Calculated properties

Al vacancy near the interface of SiO$_2$ on the polar faces of Al$_{0.25}$Ga$_{0.75}$N, 5.8 Å from interface 1 toward the Al$_{0.25}$Ga$_{0.75}$N bulk, metal-polar (0001) Al$_{0.25}$Ga$_{0.75}$N/SiO$_2$ boundary, bonds to 4 N / HISS (remark: one site in one model; the defect moves or rebonds away from this site; not converged with the cell's size; an unsure charge correction; a broken-symmetry spin state; the same calculation in HSE06 missed its lab check) / defect effective U parameter centered on charge state +2: -0.39 eV